DFT results

r2SCAN+rVV10 on rescaled r2SCAN geometries run on TaC [#225], Cl interstitial defect, Cl kicks out one C and occupies its site, Cl2 partial pressure of 1 bar, neglecting compound formation (remark: not checked against measurements; the small cell strains the interstitial, raising its energy) finished: common logarithm of the equilibrium Cl-to-host atom ratio in solid solution at 100 °C = -112.7, common logarithm of the equilibrium Cl-to-host atom ratio in solid solution at 400 °C = -64.3, common logarithm of the equilibrium Cl-to-host atom ratio in solid solution at 800 °C = -41.8
PBEsol on rescaled RPBE geometries run on Ni [#225], Cl bound to a monovacancy, ferromagnetic, equilibrium vacancy concentration, p(Cl2) = 1 bar, assuming no compound formation (remark: not checked against measurements) finished: common logarithm of the equilibrium Cl-to-host atom ratio in solid solution at 100 °C = -31.0, common logarithm of the equilibrium Cl-to-host atom ratio in solid solution at 400 °C = -18.4, common logarithm of the equilibrium Cl-to-host atom ratio in solid solution at 800 °C = -12.5
RPBE on rescaled r2SCAN geometries run on TiSi2 [#70], Cl interstitial defect, host Si forced off its site and replaced there by Cl, exposed to 1 bar HCl + 1 bar H2, compound formation suppressed (remark: not checked against measurements) finished: common logarithm of the equilibrium Cl-to-host atom ratio in solid solution at 100 °C = -69.4, common logarithm of the equilibrium Cl-to-host atom ratio in solid solution at 400 °C = -40.7, common logarithm of the equilibrium Cl-to-host atom ratio in solid solution at 800 °C = -27.3
r2SCAN+rVV10 on rescaled r2SCAN geometries run on Cu [#225], Cl bound to a monovacancy, equilibrium vacancies, 1 bar HCl + 1 bar H2, compound formation excluded (remark: not checked against measurements) finished: common logarithm of the equilibrium Cl-to-host atom ratio in solid solution at 100 °C = -38.2, common logarithm of the equilibrium Cl-to-host atom ratio in solid solution at 400 °C = -22.9, common logarithm of the equilibrium Cl-to-host atom ratio in solid solution at 800 °C = -15.6
RPBE on rescaled r2SCAN geometries run on Mo [#229], Cl interstitial defect, in 1 bar HCl + 1 bar H2, provided no compound precipitates (remark: not checked against measurements) finished: common logarithm of the equilibrium Cl-to-host atom ratio in solid solution at 100 °C = -102.1, common logarithm of the equilibrium Cl-to-host atom ratio in solid solution at 400 °C = -58.7, common logarithm of the equilibrium Cl-to-host atom ratio in solid solution at 800 °C = -38.5
PBEsol on rescaled r2SCAN geometries run on NiAl [#221], Cl interstitial defect, P_Cl2 = 1 bar, solid solution only, compounds not considered (remark: not checked against measurements; the small cell strains the interstitial, raising its energy) finished: common logarithm of the equilibrium Cl-to-host atom ratio in solid solution at 100 °C = -74.4, common logarithm of the equilibrium Cl-to-host atom ratio in solid solution at 400 °C = -43.1, common logarithm of the equilibrium Cl-to-host atom ratio in solid solution at 800 °C = -28.5
r2SCAN+rVV10 on rescaled r2SCAN geometries run on Ta [Im-3m], interstitial Cl, under 1 bar of Cl2, if no compound forms (remark: not checked against measurements) finished: common logarithm of the equilibrium Cl-to-host atom ratio in solid solution at 100 °C = -22.4, common logarithm of the equilibrium Cl-to-host atom ratio in solid solution at 400 °C = -14.4, common logarithm of the equilibrium Cl-to-host atom ratio in solid solution at 800 °C = -10.7
DFT-r2SCAN run on TaN [#189], Cl interstitial defect, Cl kicks out one N and occupies its site, Cl2 partial pressure of 1 bar, neglecting compound formation (remark: not checked against measurements; the small cell strains the interstitial, raising its energy) finished: common logarithm of the equilibrium Cl-to-host atom ratio in solid solution at 100 °C = -95.2, common logarithm of the equilibrium Cl-to-host atom ratio in solid solution at 400 °C = -55.0, common logarithm of the equilibrium Cl-to-host atom ratio in solid solution at 800 °C = -36.2